formula & space group & case & functional & remark & isotropic ⁶⁹Ga hyperfine coupling a [MHz] & axial ⁶⁹Ga hyperfine coupling b (A∥ = a + 2b) [MHz] \\
\hline
θ-Al2O3 & #12 & silicon on the aluminum site adjacent to gallium on the aluminum site, charge 0, spin 1/2, on the Al site with 4 O at a mean 1.77 Å and the Al site with 4 O at a mean 1.77 Å, about C1 symmetry, nucleus: Ga with 4 O at 1.84 to 1.95 Å, part of the defect, 2.56 Å from the atom with the most spin & DD-PBE0 on HSE06 geometries & this charge is never the stable one; the isotropic part lacks core polarization & 1627 & 52.5 \\
wurtzite GaN & #186 & phosphorus on the nitrogen site adjacent to iron on the gallium site, charge +1, spin 2, about C3v symmetry, nucleus: Ga with 4 N at 1.96 Å, 5.58 Å from the atom with the most spin & HSE06 & may be spin-contaminated; the isotropic part lacks core polarization & -1.66 & 0.07 \\
β-Ga2O3 & C2/m & N on O's site next to S on O's site, charge 0, spin 1/2, on the O site with 3 Ga at a mean 1.91 Å and the O site with 3 Ga at a mean 1.87 Å, about C1 symmetry, nucleus: Ga with 3 O at 1.84 to 1.87 Å and 1 N at 1.89 Å, 1.89 Å from the atom with the most spin & DD-PBE0 on HSE06 geometries & this charge is never the stable one; the isotropic part lacks core polarization & -120 & 2.96 \\
zinc-blende GaAs & #216 & tungsten in an interstitial position, charge +1, spin 1/2, about C3v symmetry, nucleus: Ga with 4 As at 2.37 to 2.48 Å and 1 W at 2.74 Å, 2.74 Å from the atom with the most spin & PBEsol on HSE06 geometries & the isotropic part lacks core polarization & -65.0 & 2.62 \\